First-principles data

KGaAl₂SnP₄(0001) surface in No. 186 | r2SCAN+rVV10 (remark: may be polar) | surface energy: 0.72 J/m²
Y₃In₂Te₆(0001) surface in No. 166 | r2SCAN+rVV10 | surface energy: 0.14 J/m²
Mg₂TiB₆(041) surface in No. 55 | r2SCAN | surface energy: 2.07 J/m²
ScRh2In in P63/mmc, (0001) surface | r2SCAN | surface energy: 1.22 J/m²
GaAlGeSiAs₂(101̄0) surface in No. 186 | r2SCAN+rVV10 | surface energy: 1.09 J/m²
LaMg₅Sb₉Se₉S₁₁(101̄) surface in No. 8 | r2SCAN | surface energy: 0.21 J/m²
Cu₄In₂Sn(111) surface in No. 63 | r2SCAN | surface energy: 0.84 J/m²
Nd₂Bi(001) surface in No. 139 | r2SCAN+rVV10 | surface energy: 0.85 J/m²
ZnAs(100) surface in No. 61 | r2SCAN | surface energy: 0.56 J/m²
HfGeS3 in R3c, (11-23) surface | r2SCAN+rVV10 | surface energy: 0.56 J/m²
SrIrO₃(131) surface in No. 63 | r2SCAN | surface energy: 1.39 J/m²
SnSe in Cmc21, (010) surface | r2SCAN | surface energy: 0.12 J/m²